Computed values

orthorhombic MgGeN2; r2SCAN; lattice thermal conductivity along a at 300 K by the Boltzmann equation in r2SCAN 62.58 W/(m K); lattice thermal conductivity along b at 300 K by the Boltzmann equation in r2SCAN 66.05 W/(m K); lattice thermal conductivity along c at 300 K by the Boltzmann equation in r2SCAN 67.57 W/(m K); free path beyond which half of the heat is carried at 300 K by the Boltzmann equation in r2SCAN 279.9 nm; mean lattice thermal conductivity with one isotope of each element at 300 K by the Boltzmann equation in r2SCAN 72.27 W/(m K); share of the heat-carrying phonons' scattering that is by four-phonon collisions at 300 K by the Boltzmann equation in r2SCAN 2.0 %
ZnTiN2 in Pna21; r2SCAN; lattice thermal conductivity along a at 300 K by the Boltzmann equation in r2SCAN 24.64 W/(m K); lattice thermal conductivity along b at 300 K by the Boltzmann equation in r2SCAN 24.95 W/(m K); lattice thermal conductivity along c at 300 K by the Boltzmann equation in r2SCAN 24.70 W/(m K); free path beyond which half of the heat is carried at 300 K by the Boltzmann equation in r2SCAN 182.1 nm; mean lattice thermal conductivity with one isotope of each element at 300 K by the Boltzmann equation in r2SCAN 25.53 W/(m K); share of the heat-carrying phonons' scattering that is by four-phonon collisions at 300 K by the Boltzmann equation in r2SCAN 4.3 %
LuAuS2 in P63/mmc; r2SCAN; lattice thermal conductivity along a at 300 K by the Boltzmann equation in r2SCAN 5.15 W/(m K); lattice thermal conductivity along b at 300 K by the Boltzmann equation in r2SCAN 5.15 W/(m K); lattice thermal conductivity along c at 300 K by the Boltzmann equation in r2SCAN 8.65 W/(m K); free path beyond which half of the heat is carried at 300 K by the Boltzmann equation in r2SCAN 54.3 nm; mean lattice thermal conductivity with one isotope of each element at 300 K by the Boltzmann equation in r2SCAN 6.35 W/(m K); share of the heat-carrying phonons' scattering that is by four-phonon collisions at 300 K by the Boltzmann equation in r2SCAN 14.5 %
BeGeSbP in #9; r2SCAN; lattice thermal conductivity along a at 300 K by the Boltzmann equation in r2SCAN 32.10 W/(m K); lattice thermal conductivity along b at 300 K by the Boltzmann equation in r2SCAN 30.79 W/(m K); lattice thermal conductivity along c at 300 K by the Boltzmann equation in r2SCAN 33.68 W/(m K); free path beyond which half of the heat is carried at 300 K by the Boltzmann equation in r2SCAN 406.9 nm; mean lattice thermal conductivity with one isotope of each element at 300 K by the Boltzmann equation in r2SCAN 34.02 W/(m K); share of the heat-carrying phonons' scattering that is by four-phonon collisions at 300 K by the Boltzmann equation in r2SCAN 6.0 %
M'-YTaO4 in #13; r2SCAN; lattice thermal conductivity along a at 300 K by the Boltzmann equation in r2SCAN 7.12 W/(m K); lattice thermal conductivity along b at 300 K by the Boltzmann equation in r2SCAN 4.72 W/(m K); lattice thermal conductivity along c at 300 K by the Boltzmann equation in r2SCAN 7.65 W/(m K); free path beyond which half of the heat is carried at 300 K by the Boltzmann equation in r2SCAN 22.4 nm; mean lattice thermal conductivity with one isotope of each element at 300 K by the Boltzmann equation in r2SCAN 6.53 W/(m K); share of the heat-carrying phonons' scattering that is by four-phonon collisions at 300 K by the Boltzmann equation in r2SCAN 4.3 %
silver manganese tantalum selenide (Ag6MnTaSe8) in #216; r2SCAN (remark: without scattering by spins); lattice thermal conductivity along a at 300 K by the Boltzmann equation in r2SCAN 0.95 W/(m K); lattice thermal conductivity along b at 300 K by the Boltzmann equation in r2SCAN 0.95 W/(m K); lattice thermal conductivity along c at 300 K by the Boltzmann equation in r2SCAN 0.95 W/(m K); mean lattice thermal conductivity with one isotope of each element at 300 K by the Boltzmann equation in r2SCAN 0.95 W/(m K); lattice thermal conductivity in its best direction at 300 K by the Boltzmann equation in r2SCAN 0.95 W/(m K)
europium gadolinium telluride (EuGd2Te4) in #10; r2SCAN (remark: without scattering by electrons or spins); lattice thermal conductivity along a at 300 K by the Boltzmann equation in r2SCAN 3.23 W/(m K); lattice thermal conductivity along b at 300 K by the Boltzmann equation in r2SCAN 3.95 W/(m K); lattice thermal conductivity along c at 300 K by the Boltzmann equation in r2SCAN 2.66 W/(m K); mean lattice thermal conductivity with one isotope of each element at 300 K by the Boltzmann equation in r2SCAN 3.23 W/(m K); lattice thermal conductivity in its best direction at 300 K by the Boltzmann equation in r2SCAN 3.95 W/(m K)
Cu2BeSiTe4 in #121; r2SCAN+rVV10; lattice thermal conductivity along a at 300 K by the Boltzmann equation in r2SCAN 15.86 W/(m K); lattice thermal conductivity along b at 300 K by the Boltzmann equation in r2SCAN 15.86 W/(m K); lattice thermal conductivity along c at 300 K by the Boltzmann equation in r2SCAN 12.38 W/(m K); free path beyond which half of the heat is carried at 300 K by the Boltzmann equation in r2SCAN 183.0 nm; mean lattice thermal conductivity with one isotope of each element at 300 K by the Boltzmann equation in r2SCAN 15.27 W/(m K); share of the heat-carrying phonons' scattering that is by four-phonon collisions at 300 K by the Boltzmann equation in r2SCAN 14.3 %
zinc-blende GaAs in F-43m; r2SCAN+rVV10; lattice thermal conductivity along a at 300 K by the Boltzmann equation in r2SCAN 45.97 W/(m K); lattice thermal conductivity along b at 300 K by the Boltzmann equation in r2SCAN 45.97 W/(m K); lattice thermal conductivity along c at 300 K by the Boltzmann equation in r2SCAN 45.97 W/(m K); free path beyond which half of the heat is carried at 300 K by the Boltzmann equation in r2SCAN 214.7 nm; mean lattice thermal conductivity with one isotope of each element at 300 K by the Boltzmann equation in r2SCAN 46.99 W/(m K); share of the heat-carrying phonons' scattering that is by four-phonon collisions at 300 K by the Boltzmann equation in r2SCAN 10.3 % [expt.: thermal conductivity = 46 W/(m K) (typical value), thermal conductivity = 0.45 W/(cm K) (zincblende)]
YAlO3 in Pnma; r2SCAN; lattice thermal conductivity along a at 300 K by the Boltzmann equation in r2SCAN 9.74 W/(m K); lattice thermal conductivity along b at 300 K by the Boltzmann equation in r2SCAN 12.29 W/(m K); lattice thermal conductivity along c at 300 K by the Boltzmann equation in r2SCAN 11.84 W/(m K); free path beyond which half of the heat is carried at 300 K by the Boltzmann equation in r2SCAN 79.8 nm; mean lattice thermal conductivity with one isotope of each element at 300 K by the Boltzmann equation in r2SCAN 11.32 W/(m K); share of the heat-carrying phonons' scattering that is by four-phonon collisions at 300 K by the Boltzmann equation in r2SCAN 3.0 % [expt.: thermal conductivity = 11 W/(m K) (orthorhombic, single crystal, 300 K, undoped), thermal conductivity = 11 W/(m K) (orthorhombic)]
ZrGe2O6 in P42/mnm; r2SCAN; lattice thermal conductivity along a at 300 K by the Boltzmann equation in r2SCAN 9.01 W/(m K); lattice thermal conductivity along b at 300 K by the Boltzmann equation in r2SCAN 9.01 W/(m K); lattice thermal conductivity along c at 300 K by the Boltzmann equation in r2SCAN 10.80 W/(m K); free path beyond which half of the heat is carried at 300 K by the Boltzmann equation in r2SCAN 14.6 nm; mean lattice thermal conductivity with one isotope of each element at 300 K by the Boltzmann equation in r2SCAN 9.81 W/(m K); share of the heat-carrying phonons' scattering that is by four-phonon collisions at 300 K by the Boltzmann equation in r2SCAN 4.3 %
copper gold sulfide (CuAuS) in #63; r2SCAN; lattice thermal conductivity along a at 300 K by the Boltzmann equation in r2SCAN 4.25 W/(m K); lattice thermal conductivity along b at 300 K by the Boltzmann equation in r2SCAN 1.64 W/(m K); lattice thermal conductivity along c at 300 K by the Boltzmann equation in r2SCAN 3.09 W/(m K); free path beyond which half of the heat is carried at 300 K by the Boltzmann equation in r2SCAN 20.0 nm; mean lattice thermal conductivity with one isotope of each element at 300 K by the Boltzmann equation in r2SCAN 3.00 W/(m K); share of the heat-carrying phonons' scattering that is by four-phonon collisions at 300 K by the Boltzmann equation in r2SCAN 20.9 %
LiPN2 in #122; r2SCAN; lattice thermal conductivity along a at 300 K by the Boltzmann equation in r2SCAN 42.33 W/(m K); lattice thermal conductivity along b at 300 K by the Boltzmann equation in r2SCAN 42.33 W/(m K); lattice thermal conductivity along c at 300 K by the Boltzmann equation in r2SCAN 46.88 W/(m K); free path beyond which half of the heat is carried at 300 K by the Boltzmann equation in r2SCAN 65.9 nm; mean lattice thermal conductivity with one isotope of each element at 300 K by the Boltzmann equation in r2SCAN 45.90 W/(m K); share of the heat-carrying phonons' scattering that is by four-phonon collisions at 300 K by the Boltzmann equation in r2SCAN 3.8 %
cadmium zinc sulfide (Cd2ZnS3) in #44; r2SCAN; lattice thermal conductivity along a at 300 K by the Boltzmann equation in r2SCAN 10.99 W/(m K); lattice thermal conductivity along b at 300 K by the Boltzmann equation in r2SCAN 9.30 W/(m K); lattice thermal conductivity along c at 300 K by the Boltzmann equation in r2SCAN 10.16 W/(m K); free path beyond which half of the heat is carried at 300 K by the Boltzmann equation in r2SCAN 162.3 nm; mean lattice thermal conductivity with one isotope of each element at 300 K by the Boltzmann equation in r2SCAN 10.61 W/(m K); share of the heat-carrying phonons' scattering that is by four-phonon collisions at 300 K by the Boltzmann equation in r2SCAN 24.3 %
Ga2GeTe in #122; r2SCAN; lattice thermal conductivity along a at 300 K by the Boltzmann equation in r2SCAN 10.10 W/(m K); lattice thermal conductivity along b at 300 K by the Boltzmann equation in r2SCAN 10.10 W/(m K); lattice thermal conductivity along c at 300 K by the Boltzmann equation in r2SCAN 9.20 W/(m K); free path beyond which half of the heat is carried at 300 K by the Boltzmann equation in r2SCAN 90.7 nm; mean lattice thermal conductivity with one isotope of each element at 300 K by the Boltzmann equation in r2SCAN 10.09 W/(m K); share of the heat-carrying phonons' scattering that is by four-phonon collisions at 300 K by the Boltzmann equation in r2SCAN 10.0 %
Mn3TeO6 in #148; r2SCAN (remark: without scattering by spins); lattice thermal conductivity along a at 300 K by the Boltzmann equation in r2SCAN 3.57 W/(m K); lattice thermal conductivity along b at 300 K by the Boltzmann equation in r2SCAN 3.57 W/(m K); lattice thermal conductivity along c at 300 K by the Boltzmann equation in r2SCAN 2.99 W/(m K); mean lattice thermal conductivity with one isotope of each element at 300 K by the Boltzmann equation in r2SCAN 3.38 W/(m K); lattice thermal conductivity in its best direction at 300 K by the Boltzmann equation in r2SCAN 3.57 W/(m K)